r²SCAN run on Pb4Sn2Te5Se in C2/m finished: volume per atom = 33.1 A^3/atom
HSE03 run on MgCd3Zn2Se6 in Cm, substitutional sulfur on the selenium site (S_Se) (site 4 of 6), 1/18 substitution finished: theoretical width of the largest electronic gap close to EF = 1.846 eV, theoretical highest occupied to lowest unoccupied eigenvalue gap = 1.846 eV
HSE run on Mg2Co3Ga in P63/mmc finished: net spin moment = 0.80 μB/atom
GGA-PBEsol run on BaZn, (110)-oriented film, ≈11-Å-thick layer finished: cell length a = 3.989 Å, b-axis lattice constant = 5.641 Å, average nearest-neighbor distance ⟨dNN⟩ = 3.305 Å, out-of-plane distance between the outermost atoms = 8.656 Å
r2SCAN+D3(BJ)-ATM run on Sr3In4Al2(010) surface in C2/m, d_slab = 9.7 Å finished: mean density of states in a window of roughly ±0.2 eV centred on EF = 0.642 states/eV per atom
TASK run on YMoN3(010) surface in P21/m, d_slab = 7.3 Å finished: E_vac − E_CBM = 2.19 eV
GGA-PBEsol run on tetragonal dichromium boride(101) surface, d_slab = 8.1 Å finished: mean density of states in a window of roughly ±0.2 eV centred on EF = 0.992 states/eV per atom
r²SCAN run on La9In3C2 in P-3m1, neutral In-on-La antisite (14-fold site), 28-atom cell finished: average displacement of first-nearest-neighbor atoms away from the defect site = 0.110 Å, largest displacement magnitude among host-lattice atoms = 0.631 Å